Formula & Space group & System & Functional & Remark & Result \\
\hline
ZrS2I2 & P-1 & sheet, 1 layer & LDA & - & electron affinity (EA) 4.80 eV \\
CaAuAl & P-62m & (10-10) surface, 18.5 Å film & HSE06 & - & work function φ 2.63 eV \\
Pb3Mn3P2TeO14 & P321 & - & PBEsol & not the ground state & maximum spin magnetic moment on a single atom 4.055 Bohr magnetons \\
Sc5Ir3 & P-1 & neutral Ir interstitial, 32-atom cell, Sc-rich & PET-OMAD-S (machine-learned potential) & - & defect formation energy 1.86 eV \\
CrBO4 & I-4, #82 & - & HSE06 & - & net magnetic moment μ 0.17 μB/atom \\
InAl4BP6 & Cm, #8 & - & MACE-MPA-0 (machine-learned potential) & - & G_H 39.91 GPa; VRH Young's modulus 104.3 GPa; highest Γ-point phonon frequency of the simulation cell 484.9 cm^-1; polycrystalline Poisson's ratio ν (Hill average) 0.307; empirical Vickers hardness estimate 6.026 GPa; longitudinal sound velocity v_l (polycrystalline) 7.057 km/s \\
WMo2Se4Te2 & - & Bi_{Se} (site 2 of 4) in a sheet, site fraction 1/12 & optB86b-vdW & doubtful & VBM depth below vacuum 5.40 eV \\
Cs2RbCr3Se6 & Cm, #8 & - & HSE06 & - & atomic volume 25.9 Å³ per atom \\
ordered Cs0.2Rb0.8I & R-3m, #166 & - & r2SCAN & - & directionally averaged hole effective mass (harmonic mean) 1.277 m0 \\
ordered In0.6Ga0.4N & Imm2, #44 & V_{N}[0] (site 1 of 3), relative to the pure elements, supercell of 30 atoms & r2SCAN+D4 & - & defect formation energy 2.57 eV \\
InTeS2 & R-3m, #166 & - & SevenNet-l3i5 (machine-learned potential) & - & heat of formation -0.32 eV/atom \\
Ti3AgAl4 & P2/m & neutral Ag vacancy, 32-atom cell, from the pure elements & AM05 & doubtful: it includes the strain energy of another functional's geometry & defect formation energy 1.07 eV \\